Computed values

At the r2SCAN meta-GGA level, an O atom (bonded to 2 In and 1 Ga at 1.84 to 2.13 Å) in amorphous In-Ga-Zn oxide (In:Ga:Zn = 3:2:1) (defect-free, quenched sample 6) (remark: such values missed their lab check; a learned potential made the glass) shows a ¹⁷O C_Q of 5.86 MHz and an EFG asymmetry parameter η of 0.19. At the HSE06 on r2SCAN geometries level, an O atom (neighbours Ga at 1.93 Å (which has 6 O), Ga at 2.02 Å (5 O), In at 2.22 Å (6 O), In at 2.23 Å (6 O); 3.0 Å from the defect) at an O vacancy (charge +2; the missing O was bonded to 2 In and 1 Ga; nearest metals Ga at 2.0 Å, In at 2.2 Å, In at 2.6 Å, In at 3.0 Å and Ga at 3.4 Å) in indium gallium oxide (amorphous, 2 In per 1 Ga) (remark: such values missed their lab check; a learned potential made the glass; the sign means little, as η is near 1) shows a ¹⁷O C_Q of 2.29 MHz and an EFG asymmetry parameter η of 0.91. According to r2SCAN meta-GGA, an O atom (bonded to 3 Ga; to 1 In and 2 Ga without the defect; 2.46 Å from the defect) at an O vacancy with two H 4.0 and 5.8 Å away (charge +2; as one H on metal and a hydroxyl; the missing O was bonded to 3 Ga; the metals nearest to the vacant site are Ga at 2.1 Å, Ga at 2.2 Å, Ga at 2.6 Å, Ga at 2.8 Å and Ga at 3.0 Å) in indium gallium oxide (amorphous, 1 In per 5 Ga) (remark: such values missed their lab check; a learned potential made the glass; includes a lasting rearrangement of the glass) has a ¹⁷O C_Q of 5.29 MHz and an EFG asymmetry parameter η of 0.43. According to HSE06 on r2SCAN geometries, an O atom (bonded to 3 In and 1 Zn; 3.64 Å from the defect) at an O vacancy (charge +2; the missing O was bonded to 2 In and 1 Ga; nearest metals Ga at 2.2 Å, In at 2.3 Å, In at 2.4 Å, Zn at 3.0 Å and In at 3.0 Å) in amorphous In-Ga-Zn-O (In:Ga:Zn = 4:1:1) (remark: such values missed their lab check; a learned potential made the glass; includes a lasting rearrangement of the glass) has a ¹⁷O C_Q of 3.21 MHz. According to LAK on r2SCAN geometries, an O atom (bonded to 1 In and 3 Zn; 3.80 Å from the defect) at interstitial H (charge -1; as a hydroxyl; nearest metals Zn at 2.4 Å, Zn at 2.6 Å, Zn at 2.7 Å, Zn at 2.9 Å and Zn at 3.0 Å) in amorphous In-Zn oxide (In:Zn = 1:5) (remark: such values missed their lab check; a learned potential made the glass; it may ionize in a larger cell; metals trap two of the electrons, and in HSE06 such forms are almost never as stable as charge +1) has a ¹⁷O C_Q of -3.51 MHz. According to HSE06 on r2SCAN geometries, an O atom (bonded to 1 In and 3 Zn; 2.60 Å from the defect) at an O vacancy holding one H (charge -1; as H on metal; the missing O was bonded to 1 In and 3 Zn; nearest metals Zn at 1.7 Å, Zn at 1.9 Å, Zn at 2.0 Å, In at 2.4 Å and Zn at 3.6 Å) in amorphous In-Ga-Zn-O (In:Ga:Zn = 1:1:4) (remark: such values missed their lab check; a learned potential made the glass; it may ionize in a larger cell; metals trap two of the electrons, and in HSE06 such forms are almost never as stable as charge +1; includes a lasting rearrangement of the glass; the sign means little, as η is near 1) has a ¹⁷O C_Q of 2.05 MHz. At the LAK on r2SCAN geometries level, an O atom (bonded to 2 In and 2 Zn; 3.43 Å from the defect) at an O vacancy holding two H (charge 0; as two H on metals; the missing O was bonded to 2 In and 1 Zn; nearest metals Zn at 1.8 Å, In at 1.9 Å, In at 2.4 Å, In at 3.1 Å and Zn at 3.6 Å) in indium zinc oxide (amorphous, 1 In per 2 Zn) (remark: such values missed their lab check; a learned potential made the glass) shows a ¹⁷O C_Q of 1.58 MHz. According to r2SCAN meta-GGA, an O atom (bonded to 3 In and 1 Ga; 3.14 Å from the defect) at an O vacancy with one H 2.5 Å away (charge -1; as H on metal; the missing O was bonded to 3 In; the metals nearest to the vacant site are In at 1.6 Å, In at 1.9 Å, In at 2.2 Å, Ga at 3.2 Å and In at 3.5 Å) in indium gallium oxide (amorphous, 1 In per 1 Ga) (remark: such values missed their lab check; a learned potential made the glass; metals trap two of the electrons, and in HSE06 such forms are almost never as stable as charge +1) has a ¹⁷O C_Q of 3.23 MHz and an EFG asymmetry parameter η of 0.52. At the LAK on r2SCAN geometries level, an O atom (bonded to 1 In, 2 Ga and 1 Zn; 2.55 Å from the defect) at an O vacancy (charge 0; the missing O was bonded to 1 In and 2 Ga; nearest metals Ga at 1.5 Å, In at 1.9 Å, Ga at 2.4 Å, Ga at 3.3 Å and Ga at 3.7 Å) in amorphous In-Ga-Zn oxide (In:Ga:Zn = 2:3:1) (remark: such values missed their lab check; a learned potential made the glass) shows a ¹⁷O C_Q of -1.97 MHz. According to r2SCAN meta-GGA, an O atom (bonded to 3 In and 1 Zn at 1.96 to 2.22 Å) in amorphous In-Ga-Zn-O (In:Ga:Zn = 5:1:6) (undefected host, quenched structure no. 7) (remark: such values missed their lab check; a learned potential made the glass) has a ¹⁷O C_Q of 3.52 MHz and an EFG asymmetry parameter η of 0.48. According to LAK on r2SCAN geometries, an O atom (bonded to 1 Ga and 3 Zn; 3.37 Å from the defect) at interstitial H (charge +1; as a hydroxyl; nearest metals Ga at 2.2 Å, Ga at 2.4 Å, Zn at 2.5 Å, Zn at 2.7 Å and Zn at 2.9 Å) in gallium zinc oxide (amorphous, 1 Ga per 2 Zn) (remark: such values missed their lab check; a learned potential made the glass) has a ¹⁷O C_Q of -0.85 MHz. According to r2SCAN meta-GGA, an O atom (bonded to 2 In and 2 Zn; 2.82 Å from the defect) at an O vacancy holding one H (charge -1; as H on metal; the missing O was bonded to 3 In; nearest metals In at 1.9 Å, In at 2.2 Å, In at 2.2 Å, Zn at 3.5 Å and Zn at 3.5 Å) in amorphous In-Ga-Zn-O (In:Ga:Zn = 3:1:2) (remark: such values missed their lab check; a learned potential made the glass; it may ionize in a larger cell; metals trap two of the electrons, and in HSE06 such forms are almost never as stable as charge +1; includes a lasting rearrangement of the glass) has a ¹⁷O C_Q of 1.81 MHz and an EFG asymmetry parameter η of 0.73. At the r2SCAN meta-GGA level, an O atom (bonded to 2 In, 1 Ga and 1 Zn; 3.83 Å from the defect) at interstitial H (charge -1; as a hydroxyl; nearest metals Ga at 2.3 Å, In at 2.7 Å, Zn at 2.7 Å, In at 2.9 Å and In at 3.0 Å) in amorphous In-Ga-Zn-O (In:Ga:Zn = 2:1:3) (remark: such values missed their lab check; a learned potential made the glass; the structure isn't a minimum in HSE06; it may ionize in a larger cell; metals trap two of the electrons, and in HSE06 such forms are almost never as stable as charge +1) shows a ¹⁷O C_Q of -2.34 MHz and an EFG asymmetry parameter η of 0.86. At the HSE06 on r2SCAN geometries level, an O atom (bonded to 1 In and 3 Ga at 1.93 to 2.25 Å) in amorphous In-Ga-Zn-O (In:Ga:Zn = 1:4:1) (undefected host, quenched structure no. 5) (remark: such values missed their lab check; a learned potential made the glass) shows a ¹⁷O C_Q of 3.44 MHz. According to HSE06 on r2SCAN geometries, an O atom (bonded to 4 Zn; 3.46 Å from the defect) at an O vacancy holding one H (charge -1; as H on metal; the missing O was bonded to 2 In and 1 Zn; nearest metals In at 1.8 Å, In at 1.9 Å, Zn at 2.2 Å, Ga at 3.3 Å and Zn at 3.5 Å) in InGaZnO4 quenched into the amorphous state at 3 K ps⁻¹ (remark: such values missed their lab check; a learned potential made the glass; it may ionize in a larger cell; metals trap two of the electrons, and in HSE06 such forms are almost never as stable as charge +1) has a ¹⁷O C_Q of -1.42 MHz. At the HSE06 on r2SCAN geometries level, an O atom (bonded to 1 In and 2 Ga; 3.98 Å from the defect) at an O vacancy with one H 3.4 Å away (charge +1; as H on metal; the missing O was bonded to 1 In and 3 Ga; the metals nearest to the vacant site are Ga at 1.8 Å, Ga at 2.0 Å, Ga at 2.2 Å, In at 2.7 Å and Ga at 3.3 Å) in indium gallium oxide (amorphous, 1 In per 2 Ga) (remark: such values missed their lab check; a learned potential made the glass) shows a ¹⁷O C_Q of 6.04 MHz. According to LAK on r2SCAN geometries, an O atom (bonded to 2 Ga and 1 Zn; 3.68 Å from the defect) at an O vacancy (charge 0; the missing O was bonded to 1 In, 1 Ga and 1 Zn; nearest metals Ga at 1.6 Å, Zn at 1.8 Å, In at 2.5 Å, Zn at 3.2 Å and Ga at 3.3 Å) in amorphous In-Ga-Zn-O (In:Ga:Zn = 1:2:1) (remark: such values missed their lab check; a learned potential made the glass) has a ¹⁷O C_Q of 5.29 MHz. At the HSE06 on r2SCAN geometries level, an O atom (bonded to 2 Ga and 1 Zn; 3.16 Å from the defect) at an O vacancy holding two H (charge +2; as one H on metal and a hydroxyl; the missing O was bonded to 2 Ga and 2 Zn; nearest metals Ga at 1.9 Å, Zn at 1.9 Å, Ga at 2.4 Å, Zn at 2.5 Å and Zn at 3.3 Å) in gallium zinc oxide (amorphous, 2 Ga per 1 Zn) (remark: such values missed their lab check; a learned potential made the glass) shows a ¹⁷O C_Q of 5.29 MHz. At the HSE06 on r2SCAN geometries level, an O atom (bonded to 3 In and 1 Zn; 2.39 Å from the defect) at an O vacancy (charge 0; the missing O was bonded to 3 In and 1 Zn; nearest metals Zn at 1.5 Å, In at 2.1 Å, In at 2.1 Å, In at 2.6 Å and In at 3.5 Å) in amorphous In-Ga-Zn-O (In:Ga:Zn = 2:1:1) (remark: such values missed their lab check; a learned potential made the glass; it may ionize in a larger cell; the sign means little, as η is near 1) shows a ¹⁷O C_Q of -3.90 MHz. At the r2SCAN meta-GGA level, an O atom (bonded to 1 In, 1 Ga and 1 Zn; 3.98 Å from the defect) at interstitial H (charge -1; as H on metal; nearest metals Zn at 1.6 Å, Ga at 1.9 Å, Ga at 2.7 Å, Zn at 2.7 Å and Zn at 3.6 Å) in amorphous In-Ga-Zn-O (In:Ga:Zn = 1:3:2) (remark: such values missed their lab check; a learned potential made the glass; usually not the lowest form at this charge) shows a ¹⁷O C_Q of 4.97 MHz and an EFG asymmetry parameter η of 0.62. According to LAK on r2SCAN geometries, an O atom (bonded to 4 Zn; to 5 Zn without the defect; 3.02 Å from the defect) at interstitial H (charge +1; as a hydroxyl; nearest metals Zn at 2.5 Å, Zn at 2.5 Å, Zn at 2.6 Å, Zn at 2.8 Å and Zn at 2.9 Å) in gallium zinc oxide (amorphous, 1 Ga per 5 Zn) (remark: such values missed their lab check; a learned potential made the glass; includes a lasting rearrangement of the glass) has a ¹⁷O C_Q of -2.48 MHz. At the HSE06 on r2SCAN geometries level, an O atom (bonded to 3 In at 2.06 to 2.18 Å) in indium zinc oxide (amorphous, 5 In per 1 Zn) (undefected host, quenched structure no. 3) (remark: such values missed their lab check; a learned potential made the glass) shows a ¹⁷O C_Q of 5.56 MHz. At the r2SCAN meta-GGA level, an O atom (bonded to 2 Ga and 1 Zn at 1.81 to 2.06 Å) in gallium zinc oxide (amorphous, 1 Ga per 1 Zn) (undefected host, quenched structure no. 3) (remark: such values missed their lab check; a learned potential made the glass) shows a ¹⁷O C_Q of 4.64 MHz and an EFG asymmetry parameter η of 0.58. According to LAK on r2SCAN geometries, an O atom (bonded to 3 Ga; 2.89 Å from the defect) at an O vacancy holding one H (charge +1; as H on metal; the missing O was bonded to 3 Ga; nearest metals Ga at 1.9 Å, Ga at 2.2 Å, Ga at 2.2 Å, Ga at 3.2 Å and Ga at 3.4 Å) in amorphous form of Ga2O3 (remark: such values missed their lab check; a learned potential made the glass) has a ¹⁷O C_Q of 5.33 MHz. At the HSE06 on r2SCAN geometries level, an O atom (bonded to 1 In and 3 Zn; 3.91 Å from the defect) at interstitial H (charge -1; as a hydroxyl; nearest metals Zn at 2.4 Å, Zn at 2.5 Å, Zn at 2.6 Å, Zn at 2.7 Å and In at 2.8 Å) in amorphous In-Ga-Zn oxide (In:Ga:Zn = 1:1:2) (remark: such values missed their lab check; a learned potential made the glass; it may ionize in a larger cell; metals trap two of the electrons, and in HSE06 such forms are almost never as stable as charge +1) shows a ¹⁷O C_Q of 4.27 MHz. According to HSE06 on r2SCAN geometries, an O atom (bonded to 2 Ga and 1 Zn; 3.65 Å from the defect) at an O vacancy (charge +2; the missing O was bonded to 2 Ga and 2 Zn; nearest metals Ga at 2.2 Å, Ga at 2.4 Å, Zn at 2.5 Å, Zn at 2.8 Å and Ga at 3.4 Å) in amorphous Ga-Zn oxide (Ga:Zn = 5:1) (remark: such values missed their lab check; a learned potential made the glass) has a ¹⁷O C_Q of 5.59 MHz. According to r2SCAN meta-GGA, an O atom (bonded to 1 In, 1 Ga and 1 Zn at 1.82 to 2.17 Å) in amorphous In-Ga-Zn-O (In:Ga:Zn = 2:1:2) (undefected host, quenched structure no. 5) (remark: such values missed their lab check; a learned potential made the glass) has a ¹⁷O C_Q of 5.26 MHz and an EFG asymmetry parameter η of 0.44. At the HSE06 on r2SCAN geometries level, an O atom (bonded to 2 In, 1 Ga and 1 Zn at 1.85 to 2.64 Å) in amorphous In-Ga-Zn-O (In:Ga:Zn = 3:1:1) (undefected host, quenched structure no. 7) (remark: such values missed their lab check; a learned potential made the glass) shows a ¹⁷O C_Q of 3.88 MHz. At the LAK on r2SCAN geometries level, an O atom (bonded to 2 In and 1 Zn; to 3 In and 1 Zn without the defect; 2.39 Å from the defect) at an O vacancy holding one H (charge +1; as H on metal; the missing O was bonded to 3 In and 1 Zn; nearest metals In at 2.3 Å, In at 2.4 Å, In at 2.4 Å, Zn at 2.7 Å and In at 2.9 Å) in amorphous In-Zn oxide (In:Zn = 2:1) (remark: such values missed their lab check; a learned potential made the glass; the structure isn't a minimum in HSE06; includes a lasting rearrangement of the glass) shows a ¹⁷O C_Q of 4.35 MHz. According to r2SCAN meta-GGA, an O atom (bonded to 3 In and 1 Ga; 2.71 Å from the defect) at an O vacancy holding two H (charge 0; as two H on metals; the missing O was bonded to 3 In and 1 Ga; nearest metals In at 2.1 Å, Ga at 2.2 Å, In at 2.3 Å, In at 2.4 Å and In at 3.3 Å) in indium gallium oxide (amorphous, 3 In per 1 Ga) (remark: such values missed their lab check; a learned potential made the glass) has a ¹⁷O C_Q of 1.82 MHz and an EFG asymmetry parameter η of 0.06.